First-principles data

[PBEsol] Cd3SSe2 (space group Cm, No. 8): volume = 26.9 Å³/atom
[MS0] ordered Ba0.75Ca0.25S (space group Cmmm, No. 65): formation energy = -2.30 eV/atom
[PBEsol] Ti2Zn2Sn (space group Cmmm, No. 65), using the Sc2Zn2Sn cell parameters: density of states within about 0.2 eV of the Fermi level = 0.801 states/eV per atom, Drude plasma energy (mean over directions) = 2.610 eV, resistivity times mean free path, ρλ (mean over directions) = 18.16 10⁻¹⁶ Ω m²
[HSE06] Au3SiF7 (space group Cm, No. 8): calculated smallest direct gap = 1.874 eV
[HISS] YTaGe (space group P4/nmm) (remark: without LO-TO splitting): highest zone-center phonon frequency = 219 cm-1
[r2SCAN] Mg2CdTe2Se (space group Cmc21): volume = 31.8 Å³/atom
[rVV10] Si2Se3 (space group R-3m, No. 166), using the Ge2Se3 cell parameters: density of states within about 0.2 eV of the Fermi level = 0.340 states/eV per atom
[PET-OMAD-S (machine-learned potential)] IrNi (space group R-3m): volume = 12.4 Å³/atom